First-principles data

[the study of adsorption in HSE06+D4 (starting from r2SCAN's structures)] LaCu [Pnma], (101) surface: ΔE_ads of H (HSE06-D4) = -0.81 eV
[the study of adsorption in HSE06+D4 (starting from r2SCAN's structures)] bcc Hf, (100)-oriented surface: ΔE_ads of H (HSE06-D4) = -0.99 eV
[the study of adsorption in HSE06+D4 (starting from r2SCAN's structures)] monoclinic Zr₂NbC₂ [C2/m], (010)-oriented surface: ΔE_ads of H (HSE06-D4) = -1.17 eV
[the study of adsorption in HSE06+D4 (starting from r2SCAN's structures)] chalcopyrite CdSiAs₂, (110)-oriented surface: ΔE_ads of H (HSE06-D4) = 0.03 eV
[the study of adsorption in HSE06+D4 (starting from r2SCAN+rVV10's structures)] NiAs-type ScTe [P6₃/mmc], (101̄0)-oriented surface: ΔE_ads of H (HSE06-D4) = -1.08 eV, adsorption energy E_ads of CH₃ calculated using HSE06 with the D4 dispersion correction = -0.49 eV, ΔΔE_ads(H − CH₃) with the D4-corrected HSE06 hybrid functional = -0.59 eV
[the study of adsorption in HSE06+D4 (starting from r2SCAN+rVV10's structures)] chalcopyrite ZnSiP2 [I-42d], (110) surface: ΔE_ads of H (HSE06-D4) = -0.12 eV
[the study of adsorption in HSE06+D4 (starting from r2SCAN's structures)] HfPt4 [P4/mmm], (115) surface: ΔE_ads of H (HSE06-D4) = -0.98 eV, ΔE_ads of S (HSE06-D4) = -2.43 eV, hydrogen adsorption energy minus sulfur adsorption energy using HSE06 with the D4 dispersion correction = 1.44 eV
[the study of adsorption in HSE06+D4 (starting from r2SCAN's structures)] orthorhombic Mo₅B₆ [Cmmm], (131)-oriented surface: ΔE_ads of H (HSE06-D4) = -0.47 eV
[the study of adsorption in HSE06+D4 (starting from r2SCAN's structures)] 1T-NbS₂ [P3̄m1], (0001)-oriented surface: ΔE_ads of H (HSE06-D4) = -0.04 eV
[the study of adsorption in HSE06+D4 (starting from r2SCAN's structures)] hexagonal YHf₂B₆ [P6/mmm], (0001)-oriented surface: ΔE_ads of H (HSE06-D4) = -1.29 eV
[the study of adsorption in HSE06+D4 (starting from r2SCAN+rVV10's structures)] triclinic CsSnSe₃ [P1̄], (010)-oriented surface (remark: at this coverage): ΔE_ads of H (HSE06-D4) = 0.93 eV
[the study of adsorption in HSE06+D4 (starting from r2SCAN+rVV10's structures)] trigonal BaCu₂GeS₄ [P3₁21], (101̄4)-oriented surface: ΔE_ads of H (HSE06-D4) = -1.45 eV
[the study of adsorption in HSE06+D4 (starting from r2SCAN's structures)] NbTe5 [Cmcm], (010) surface: ΔE_ads of H (HSE06-D4) = 0.69 eV
[the study of adsorption in HSE06+D4 (starting from r2SCAN's structures)] orthorhombic Li₃Pt₃As₂ [Cmcm], (110)-oriented surface: ΔE_ads of H (HSE06-D4) = -0.68 eV, ΔE_ads of S (HSE06-D4) = -1.55 eV, hydrogen adsorption energy minus sulfur adsorption energy using HSE06 with the D4 dispersion correction = 0.87 eV
[the study of adsorption in HSE06+D4 (starting from r2SCAN's structures)] wurtzite-stannite Cu₂CdGeS₄, (010)-oriented surface: ΔE_ads of H (HSE06-D4) = 1.19 eV
[the study of adsorption in HSE06+D4 (starting from r2SCAN's structures)] tetragonal LiMgZr [P4/nmm], (001)-oriented surface: ΔE_ads of H (HSE06-D4) = -0.69 eV, ΔE_ads of S (HSE06-D4) = -3.28 eV, hydrogen adsorption energy minus sulfur adsorption energy using HSE06 with the D4 dispersion correction = 2.59 eV
[the study of adsorption in HSE06+D4 (starting from r2SCAN's structures)] orthorhombic Ni₅Be₃ [Cmmm], (221)-oriented surface: ΔE_ads of H (HSE06-D4) = -1.08 eV, adsorption energy E_ads of CH₃ calculated using HSE06 with the D4 dispersion correction = -0.23 eV, ΔΔE_ads(H − CH₃) with the D4-corrected HSE06 hybrid functional = -0.85 eV
[the study of adsorption in HSE06+D4 (starting from r2SCAN's structures)] tetragonal Sc₂SiS [I4₁/amd], (100)-oriented surface, slab: large: ΔE_ads of H (HSE06-D4) = -0.35 eV
[the study of adsorption in HSE06+D4 (starting from r2SCAN+rVV10's structures)] hexagonal CaGa₂P₂ [P6₃/mmc], (112̄0)-oriented surface, slab: large (remark: at this coverage): ΔE_ads of H (HSE06-D4) = -0.30 eV
[the study of adsorption in HSE06+D4 (starting from r2SCAN's structures)] orthorhombic Ti₂Nb₃B₆ [Amm2], (001)-oriented surface: ΔE_ads of H (HSE06-D4) = -1.26 eV
[the study of adsorption in HSE06+D4 (starting from r2SCAN's structures)] orthorhombic Nb₁₄S₅ [Pnma], (100)-oriented surface: ΔE_ads of H (HSE06-D4) = -1.28 eV